Formula, Space group, Case, experiment, Method, Remark, Result
SrAl2P2, P63/mmc, -, -, HSE, -, theoretical least direct gap 2.04 eV
Zn2BeF6, P-31m, -, -, r2SCAN+rVV10, -, theoretical least direct gap 5.73 eV
Mn4TaS8, P3m1, -, -, r²SCAN, -, volume 18.8 Å³ per atom
lithium chromate (Li2CrO4), I-4, non-spin-polarized, "Li2CrO4 (phenacite structure, R-3): density 2.426 g/cm³", GGA-PBE, -, density 2.38 g/cm³; cohesive energy 4.87 eV/atom
CoPd2S4, Fd-3m, -, -, r²SCAN, -, magnetic moment 0.15 μB per atom
Pb2ZnF6, I4/mmm, -, -, HSE, -, theoretical band gap 5.59 eV
CsTe, P-62m, -, -, GGA-PBE, -, density 3.90 g/cm³; cohesive energy 2.46 eV/atom
MnAuSn2, P-3m1, -, -, r²SCAN, -, largest atomic moment 3.92 μB; magnetisation 0.00 T; size of the spin polarisation at Fermi level 0.0 %; lead of parallel spins over the best other order -27 meV per magnetic atom
Cu8B24S13, P1, -, -, DD-r2SCANH with spin-orbit coupling, -, excess of the least direct gap over the band gap by DD-r2SCANH 0.16 eV
Sr4MnO5, P21/m, -, -, r²SCAN, -, volume 16.3 Å³ per atom
NaTi2VO6, C2/m, element: Na, -, r2SCAN+U, -, mean voltage of taking out all its Na 2.51 V
K5NaP2, P-6m2, "gap: G0W0, wavelength: 589, thickness: 500", -, r2SCAN+rVV10 with independent particles and G0W0's gap, -, spread of the onset of absorption between polarisations 0.10 eV; absorption coefficient at 589 nm 9.90 per μm; limiting solar efficiency of a film 500 nm thick 23.0 %; electronic permittivity by independent particles 5.68
RbTiO2, I-42d, -, -, r²SCAN, -, largest atomic moment 0.61 μB; magnetisation 0.17 T; size of the spin polarisation at Fermi level 95 %; lead of parallel spins over the best other order 5.3 meV per magnetic atom
(C4H4N2)(Br2), Immm, -, -, r2SCAN+D4, -, density 2.20 g/cm³
RbCuFeF7, I4mm, -, -, r²SCAN, -, theoretical band gap 0.47 eV
RbCoO2, Ama2, -, -, r2SCAN+U, -, volume 18.3 Å³ per atom
NaMn2O4, Imma, -, -, r²SCAN, -, volume 11.0 Å³ per atom
Lu3RhO6, R-3, -, -, r²SCAN, -, volume 13.0 Å³ per atom
Co2PdPt4Cu, P4mm, -, -, r²SCAN, the magnetic order is undecided, largest atomic moment 2.25 μB; magnetisation 0.59 T; size of the spin polarisation at Fermi level 49 %; lead of parallel spins over the best other order 3 meV per magnetic atom
lanthanum nickel carbide (LaNiC2), Amm2, -, -, GGA-PBE, -, volume 14.0 Å³ per atom
KPt2Be2, I4/mmm, -, -, r²SCAN, -, magnetic moment 0.00 μB per atom
Rb2CuNiF6, C2, -, -, r2SCAN+U, -, density 4.91 g/cm³
HgCd2, P-3m1, non-spin-polarized, -, r²SCAN, -, density 10.24 g/cm³; cohesive energy 0.83 eV/atom; states at Fermi level 0.35 per eV per atom
KAg2AsSe4, I-42m, -, -, r2SCAN+rVV10, -, volume 26.3 Å³ per atom